DFT results

1. Sn2HfSiO6 (R3), sheet, 3 layers: rVV10 cleavage energy Ecl 0.4 J/m2
2. S4TaW (Pmmn, #59), freestanding sheet, thickness of 3 layers: r2SCAN+D3(BJ) cleavage energy Ecl 0.5 J/m2
3. lanthanum triiodide (LaI3) (Cmcm, #63), freestanding sheet, thickness of 3 layers: MACE-MPA-0+D3(BJ) (machine-learned potential) cleavage energy Ecl 0.3 J/m2
4. Cl2F2La2Se (R-3m, #166), freestanding sheet, thickness of 2 layers: rVV10 cleavage energy Ecl 0.3 J/m2
5. Bi2GeS4 (R-3m, #166), freestanding sheet, layer count 1: r2SCAN+rVV10 cleavage energy Ecl 0.3 J/m2
6. AsSbTe3 (Pnma, #62), freestanding sheet, thickness of 2 layers: PET-OMAD-S+D3(BJ) (machine-learned potential) cleavage energy Ecl 0.8 J/m2
7. niobium(IV) fluoride (NbF4) (I4/mmm, #139), freestanding sheet, thickness of 2 layers: r2SCAN+D3(BJ) cleavage energy Ecl 0.4 J/m2
8. S4Sb6Te5 (C2/m, #12), freestanding sheet, thickness of 2 layers: PET-MAD-S 1.6+D3(BJ) (machine-learned potential) cleavage energy Ecl 0.3 J/m2
9. platinum(IV) selenide (PtSe2) (R-3m, #166), freestanding sheet, thickness of 3 layers: rVV10 cleavage energy Ecl 0.5 J/m2
10. Br2PtSe2 (C2/m, #12), freestanding sheet, layer count 1: r2SCAN+D3(BJ) cleavage energy Ecl 0.3 J/m2
11. Ga4In2Se3Te3 (Cm, #8), freestanding sheet, layer count 1: r2SCAN+D3(BJ) cleavage energy Ecl 0.3 J/m2
12. SnPS3 (R-3), sheet, 2 layers: rev-vdW-DF2 cleavage energy Ecl 0.3 J/m2
13. F6InRh (C2/m, #12), freestanding sheet, thickness of 3 layers: rVV10 cleavage energy Ecl 0.3 J/m2
14. ZrSnSe4 (Cmc21), sheet, 3 layers: r2SCAN+D3(BJ) cleavage energy Ecl 0.4 J/m2
15. CF2Sc2 (R-3m, #166), freestanding sheet, thickness of 3 layers: rev-vdW-DF2 cleavage energy Ecl 0.2 J/m2
16. Se6TiZr2 (P-31m, #162), freestanding sheet, thickness of 2 layers: r2SCAN+D3(BJ) cleavage energy Ecl 0.4 J/m2
17. In8TeS2Se5 (Pm), sheet, 2 layers: MACE-MPA-0+D3(BJ) (machine-learned potential) cleavage energy Ecl 0.3 J/m2
18. MoSeTe3V (C2/m, #12), freestanding sheet, thickness of 2 layers: rVV10 cleavage energy Ecl 0.5 J/m2
19. BrPoRh (C2/m, #12), freestanding sheet, layer count 1: optB88-vdW cleavage energy Ecl 0.4 J/m2
20. Ga4SSe3 (Pmc21, #26), freestanding sheet, layer count 1: PET-OMat-S+D3(BJ) (machine-learned potential) cleavage energy Ecl 0.3 J/m2
21. Cl2HLa (R3m, #160), freestanding sheet, thickness of 2 layers: PET-OMAD-S+D3(BJ) (machine-learned potential) cleavage energy Ecl 0.4 J/m2
22. As4S3Te3 (Cm, #8), freestanding sheet, thickness of 2 layers: PET-OMAD-S+D3(BJ) (machine-learned potential) cleavage energy Ecl 0.8 J/m2
23. Hf2NbTe2 (I4/mmm), sheet, 1 layer: r2SCAN+D3(BJ) (remark: doubtful) cleavage energy Ecl 0.6 J/m2
24. S3SeSnTi (Pm, #6), freestanding sheet, thickness of 2 layers: rev-vdW-DF2 cleavage energy Ecl 0.4 J/m2
25. F8MgSb2 (C2/m, #12), freestanding sheet, thickness of 2 layers: r2SCAN+D3(BJ) cleavage energy Ecl 0.4 J/m2
26. GeScTe3 (P21/m, #11), freestanding sheet, thickness of 2 layers: LDA cleavage energy Ecl 0.3 J/m2
27. tantalum(IV) selenide (TaSe2) (Cmce, #64), freestanding sheet, thickness of 3 layers: rVV10 cleavage energy Ecl 0.5 J/m2
28. Mo4S10W (Cm, #8), freestanding sheet, thickness of 2 layers: r2SCAN+D3(BJ) cleavage energy Ecl 0.5 J/m2
29. TaPt2S2Se4 (Cm), sheet, 1 layer: r2SCAN+D3(BJ) cleavage energy Ecl 0.5 J/m2
30. Ta2CrS6 (C2/m), sheet, 2 layers: rVV10 cleavage energy Ecl 0.4 J/m2
31. BrSbTe (P3m1, #156), freestanding sheet, thickness of 3 layers: r2SCAN+D3(BJ) cleavage energy Ecl 0.4 J/m2
32. astatine (At) (Cmce, #64), freestanding sheet, thickness of 2 layers: rVV10 cleavage energy Ecl 0.3 J/m2